First-principles data

r²SCAN run on Cr₃RhAs₄ (P2/m) finished: DOS at E_F = 0.40 per eV per atom
r²SCAN run on Nb₅Mn₃ (P4/mmm) finished: DOS at E_F = 0.46 per eV per atom
r²SCAN run on YRh₂Ge (I4/mmm) finished: DOS at E_F = 0.27 per eV per atom
r²SCAN run on niobium diarsenide (C2/m) finished: DOS at E_F = 0.068 per eV per atom
r²SCAN run on V₂CrCo (P4/mmm) finished: DOS at E_F = 0.77 per eV per atom
r²SCAN run on Zn2Pt2O7 (Fd-3m) finished: DOS at E_F = 0.57 per eV per atom
r²SCAN run on Y₄Ga₂Sn₅ (P2/m) finished: DOS at E_F = 0.25 per eV per atom
r²SCAN run on NiZn₂Al (Pmmn) finished: DOS at E_F = 0.28 per eV per atom